DFT results

MnP-type palladium monosilicide | hybrid DFT (HSE06) | E_f: -0.65 eV/atom [measured: formation enthalpy = -57.8 kJ/mol]
SrLiSbTe₃ in P2₁/m, No. 11 | hybrid DFT (HSE06) | computed bandgap energy: 1.33 eV
LiNbO3-type zinc metatitanate in R3c, No. 161 | DFT-PBEsol | mean atomic volume: 10.2 Å³ per atom
AlB2-type NbB2 in P6/mmm | PET-OMAD-S (machine-learned potential) | E_f: -0.78 eV/atom [measured: formation enthalpy = -59 kcal/mol (298 K)]